Crystal & Case & Method & Result \\
\hline
first transition state in the aqueous oxidation of the Si-C bond of Si(OH)3-CH3 (a cluster model of a low-k organosilicate) by HO2⁻ & 3 further explicit waters, etchant at 1 mol/L, multistep oxidation; at this point: Si-O forms & B3LYP-D4/C-PCM & Si–C_LG distance (LG: leaving group) 1.864 Å; magnitude of the imaginary vibrational frequency 126 cm^-1; interatomic distance r(Si-O) for the developing bond 2.316 Å; bond angle between the attacking and departing groups 79 ° \\
gaseous SiMe2 & - & PBE0-D3(BJ) & Si-L bond length (L bound through C) 1.896 Å; IAO atomic charge at the Si center 0.58 e; net Bader charge on the Si center 1.42 e \\
transition state of the gas-phase ligand exchange Pt(MeCp)(CH3)3 + SiH2Cl2 → Pt(MeCp)(CH3)2Cl + SiH2ClCH3 & via the spin-singlet route & ωB97X-D3(BJ) & Si···C separation in the nascent bond 1.89 Å; Mayer bond order of the forming Si-C bond 1.03 \\
product complex of the gas-phase reaction CoCp(CO)2 + SiH(NH2)3 → CoH(CO)2 + Si(NH2)3(cyclo[CHCHCHCHCH]) & singlet; second reactant: a molecular model of a hydride on nitride; surface modeled: silicon nitride & ωB97X-V & r(Si–C) for the bond made in the reaction 1.87 Å; Mayer bond order for the silicon–carbon bond established in the course of the reaction 1.00 \\
first transition state in the aqueous cleavage of the Si-C bond of Si(OH)3-CH(SiH3)2 (a cluster model of SiC or SiCO) by water & 3 further explicit waters, in pure water, associative path; at this point: Si-O forms and 2 H transfers & B3LYP-D4/C-PCM & Si–C_LG distance (LG: leaving group) 1.898 Å; magnitude of the imaginary vibrational frequency 698 cm^-1; interatomic distance r(Si-O) for the developing bond 1.841 Å; bond angle between the attacking and departing groups 90 ° \\
intermediate in the aqueous cleavage of the Si-C bond of Si(OH)F2-CH3 (a cluster model of a low-k organosilicate) by water & 3 further explicit waters, in pure water, associative path; at this point: adduct & B3LYP-D4/C-PCM & Si–C_LG distance (LG: leaving group) 1.857 Å \\
gaseous Si(iBu)F2 & name: difluoro(isobutyl)silicon & ωB97X-D3(BJ) & Si–C distance (center to ligand) 1.877 Å; Si–F distance (center to ligand) 1.607 Å; min ∠C-Si-F 107 °; largest carbon–silicon–fluorine bond angle 109 °; ∠F–Si–F 105 ° \\
the gas-phase silylation Zn(C2H5)2 + Si2H6 → Zn(C2H5)(SiH3) + SiH3CH2CH3 & - & ωB97X-D3(BJ) & new Si–C bond length in the second product 1.87 Å; Mayer bond index for the Si-C bond formed in the second product 1.06; Hirshfeld charge of the silicon atom in the second product 0.30 e \\